Calculated properties

perovskite-phase BaZrO3 with 2 interstitial hydrogen and 1 barium vacancy for every 8 formula units, energetically lowest arrangement found, zero-stress geometry, Pmm2, pseudocubic a ≤ b ≤ c, monodomain at 0 K, strain-clamped by GGA-PBEsol (remark: the same calculation in r2SCAN+rVV10 missed its lab check) => mean static relative permittivity 41.8, static dielectric constant along a 45.9, static relative permittivity along the b axis 36.8, total (ionic + electronic) dielectric constant in the c direction 42.7